Calculated properties

Task: estimate the rev-vdW-DF2 result for a single H adatom on bare θ-TaN(0001), ending in Ta.
Answer: shortest adatom–Ta bond length at the saddle point of the hop with the lowest activation energy 1.93 Å, Δz from the clean surface's topmost atom, at the saddle point of the hop with the lowest activation energy 1.25 Å, net atomic charge from Bader analysis at the saddle of the easiest hop -0.54 e and magnitude of the adatom's Hirshfeld magnetic moment (spin only) at the easiest hop's transition state 0.00 μ_B

Task: estimate the r2SCAN+rVV10 result for a single molybdenum adatom on Ta(110) whose surface layer is a quarter Si (remark: the added element's arrangement is assumed).
Answer: shortest adatom–Ta bond length at the saddle point of the hop with the lowest activation energy 2.40 Å, Δz from the clean surface's topmost atom, at the saddle point of the hop with the lowest activation energy 1.80 Å, net atomic charge from Bader analysis at the saddle of the easiest hop -0.32 e and magnitude of the adatom's Hirshfeld magnetic moment (spin only) at the easiest hop's transition state 1.17 μ_B

Q: What does r2SCAN+rVV10 give for a single Ru adatom on one layer of pseudomorphic Ta on Mo(110) (remark: the added element's arrangement is assumed)?
A: The adatom–Ta bond length (shortest) at the most stable site is 2.42 Å, the height above the topmost atom of the clean surface at the most stable adsorption site is 1.81 Å, the QTAIM (Bader) charge at the minimum-energy site is -0.94 e and the magnitude of the adatom's Hirshfeld magnetic moment (spin only) at the lowest-energy site is 0.00 μ_B.

Task: estimate the r2SCAN+rVV10 result for an individual molybdenum adatom on a two-monolayer pseudomorphic tantalum film on W(110) (remark: the added element's arrangement is assumed).
Answer: adatom–Ta bond length (shortest) at the most stable site 2.49 Å, height above the topmost atom of the clean surface at the most stable adsorption site 1.77 Å, QTAIM (Bader) charge at the minimum-energy site -0.44 e and magnitude of the adatom's Hirshfeld magnetic moment (spin only) at the lowest-energy site 0.00 μ_B